DFT results

clean Mo(110), surface Mo atom (bonded to 10 Mo, and to C of the adsorbate; 0.1 Å above the adsorbate-free surface's top heavy atom; one of 2 alike) beside intact adsorbed CH2, coverage 0.89 per nm² by PBEsol ΔSCF on r2SCAN+rVV10 geometries -> Mo 3d5/2 BE (vs. EF, one-point calibration to experiment) 227.76 eV, binding energy offset of the molybdenum 3d5/2 photoemission peak from the substrate's own peak -0.13 eV